DFT results

Compound	Case	Theory	Remark	Result
clean Ru(0001) surface	one impact of a neutral 75 eV Ar atom, incident along the surface normal, impact point 0.1 Å from the centre of the widest gap among the topmost atoms, path 1.46 Å from one top Ru and 1.58 Å from another top Ru, substrate at 0 K, snapshot at maximum force on the projectile	RPBE on r2SCAN geometries	not checked against measurements; one trajectory, not a mean	potential energy (relative to the slab at rest and the projectile far away) 46.54 eV
P on Ru's site in amorphous Ru37Ta37N26	mean over sites	r2SCAN meta-GGA	not checked against measurements; a learned potential made the glass; only 2 sites gave a value; sites were chosen for an easy hop of the host's atom	barrier to hop into a neighbouring Ru vacancy 1.39 eV